DFT results

PBEsol gives Sc4InC2S (P-6m2) a density of states within about 0.2 eV of the Fermi level of 0.352 states/eV per atom, a shear modulus (Hill average) of 69.62 GPa, a Young's modulus (Hill average) of 170.8 GPa, an elastic constant C11 of 218.1 GPa, an elastic constant C12 of 62.48 GPa and an elastic constant C13 of 42.55 GPa.